Simulation summary

Task: estimate the DFT (PBEsol) result for Pd11SiIn4 (space group Immm, no. 71) (middle impurity pair) (remark: doubtful).
Answer: pair interaction energy E_int (negative values indicate attraction) -0.703 eV

Q: What does SevenNet-0 (machine-learned potential) give for neutral V_{Se} in lutetium oxyselenide (space group P6_3/mmc, no. 194) (30-atom cell, chemical potentials of the pure elements)?
A: The formation enthalpy is 2.97 eV.

Q: What does DFT (r2SCAN) give for Rb2NaLiTe2 (space group P-4m2)?
A: The elastic modulus C44 is 7.99 GPa, the isotropic Poisson ratio (VRH) is 0.279, the polycrystalline P-wave velocity is 2.957 km s⁻¹, the aggregate shear-wave velocity V_S is 1.639 km s⁻¹ and the elastic-constant Debye temperature T_D is 165.7 K.

Q: What does hybrid DFT (HSE06) give for UBi2O6 (10-11) (space group P-3m1, no. 164) (slab thickness = 9.5 Å)?
A: The calculated minimum direct band gap is 3.062 eV.

Task: estimate the r2SCAN+D3(BJ) result for a two-dimensional (2D) nanosheet of ordered ReS1.5Se0.5 (space group P-1, no. 2) (2 monolayers).
Answer: conduction band minimum below the vacuum level 4.53 eV

Task: estimate the hybrid DFT (HSE06) result for Co_{Fe} in Ba3NbFe2O9 (space group P-3m1, no. 164) (1 of 4 replaced) (remark: doubtful: it includes the strain energy of another functional's geometry).
Answer: substitution energy 1.59 eV

Q: What does DFT (r2SCAN) give for Ca substituting for Nb in A15 Nb3Si (space group Pm-3n) (1 in 24)?
A: The a is 5.129 Å, the mean dopant–neighbour distance over the 14 closest atoms is 3.070 Å and the volume change per atom is 1.836 %.

Q: What does DFT (LDA) give for neutral Se_{i} in Ag2SnSe3 (space group Cm, no. 8) (calculated in a cell of 36 atoms)?
A: The calculated occupied-unoccupied gap is 0.000 eV.

When CdTe (phase not stated) is measured, the ionisation energy is 5.78 eV (p-type, quoted as hole affinity).
Q: What does MGGAC give for cadmium telluride (001) (space group Pnma, no. 62) (slab thickness = 15.3 Å)?
A: The valence band maximum below the vacuum level is 5.99 eV.

Q: What does hybrid DFT (HSE06) give for NiCuAl3 (11-20) (space group R3m, no. 160) (slab thickness = 5.5 Å)?
A: The WF is 4.34 eV.

Q: What does hybrid DFT (HSE06) give for a neutral Ba interstitial in Ba2SrCaSe4 (space group P2/m) (32-atom cell) (remark: doubtful: the moment doesn't fit the electron count, so bands are partly filled on this k-mesh)?
A: The calculated maximum gap around the Fermi energy is 2.416 eV, the calculated occupied-unoccupied gap is 0.000 eV, the net spin magnetisation per cell is 1 μ_B and the maximum site-projected spin moment is 0.133 μ_B.

Q: What does DFT (r2SCAN) give for Au_{Ni} (next to 4 Fe and 8 Ni) in FeCo2Ni2 (space group I4mm, no. 107) (x_Au = 10%)?
A: The a is 2.499 Å, the cell length c is 17.89 Å, the mean dopant–neighbour distance over the 12 closest atoms is 2.584 Å and the volume change per atom is 2.834 %.

Task: estimate the HSE06+D3 result for a sheet of NaTaBr6 (space group C2/m) (2 layers) (remark: doubtful).
Answer: reciprocal of the direction-averaged inverse hole effective mass 2.276 mₑ

Q: What does DFT (r2SCAN) give for Hf2BN (space group P2_1/m, no. 11)?
A: The N(E) within ~0.4 eV of E_F is 0.268 states/eV per atom.

Q: What does DFT (r2SCAN) give for Pb_{Sb} in RbLi2SbBr6 (space group R-3, no. 148) (1 of 4 replaced)?
A: The substitution energy is -0.03 eV.

Q: What does HSE12 give for MgGaAs (001) (space group C2, no. 5) (slab thickness = 15.0 Å) (remark: doubtful: it includes the strain energy of another functional's geometry)?
A: The E_surf is 0.34 J m⁻².

Task: estimate the r2SCAN+rVV10 result for Sn2PtS6 (space group R-3, no. 148).
Answer: calculated VBM–CBM gap 1.90 eV

Q: What does hybrid DFT (HSE06) give for La2PdGa (space group P4/mmm, no. 123) (remark: doubtful)?
A: The N(E) within ~0.2 eV of E_F is 0.465 states/eV per atom.

Task: estimate the DSH result for neutral H_{i} in strontium tellurate (space group I4_1/a, no. 88) (calculated in a cell of 24 atoms).
Answer: calculated occupied-unoccupied gap 2.975 eV, net spin magnetisation per cell 1 μ_B and maximum site-projected spin moment 0.243 μ_B

Q: What does hybrid DFT (HSE06) give for ordered Cd0.5Zn0.5O (space group Cm, no. 8)?
A: The calculated maximum gap around the Fermi energy is 1.529 eV and the calculated occupied-unoccupied gap is 1.529 eV.

Q: What does DFT (LDA) give for the (101) surface of PdAuIn4 (space group P4/mmm) (14.9 Å film)?
A: The WF is 4.32 eV.

Q: What does rVV10 give for Br_{Se} (site 6 of 9) in Ti2Sn3SSe9 (space group P1, no. 1) (1 of 18 replaced)?
A: The substitution energy is -1.25 eV.

Task: estimate the hybrid DFT (HSE06) result for a (100)-oriented film of lanthanum vanadite (around 8 Å in thickness) (remark: not the ground state; doubtful).
Answer: conduction band minimum below the vacuum level 2.35 eV

Task: estimate the hybrid DFT (HSE06) result for Sc6PtSe5 (010) (space group C2/m, no. 12) (slab thickness = 11.5 Å).
Answer: calculated minimum direct band gap 0.303 eV

Task: estimate the MS-PBEl result for a two-dimensional (2D) nanosheet of SnAsSe3 (space group P6_3mc, no. 186) (thickness 1 layer).
Answer: WF 5.00 eV

Task: estimate the hybrid DFT (HSE06) result for Ta4ZnGaC2 (11-20) (space group P-6m2, no. 187) (slab thickness = 7.7 Å).
Answer: N(E) within ~0.2 eV of E_F 0.344 states/eV per atom

Q: What does WC give for the (001) surface of La5Pt2 (space group C2/c) (10.8 Å film)?
A: The WF is 2.22 eV.

Task: estimate the WC result for a (100) film of Ti2ZnAl3 (about 8 Å thick (on the ordered crystal's own axes)).
Answer: N(E) within ~0.2 eV of E_F 0.620 states/eV per atom

Task: estimate the GW (G0W0 from r2SCAN) result for Sn_{Al} in K2H2AlOF5 (space group Cmcm, no. 63) (1 of 4 replaced).
Answer: calculated maximum gap around the Fermi energy 4.401 eV and calculated occupied-unoccupied gap 3.749 eV

Q: What does hybrid DFT (HSE06) give for CaMgIn (space group P-62m, no. 189)?
A: The calculated VBM–CBM gap is 0.00 eV.

Q: What does DFT (r2SCAN) give for HfZr2SnO8 (space group P-42m)?
A: The elastic-constant Debye temperature T_D is 384.4 K.

Q: What does HISS give for a neutral Sr vacancy in SrAuZnSi2 (space group I-4m2) (25-atom cell)?
A: The N(E) within ~0.4 eV of E_F is 0.224 states/eV per atom.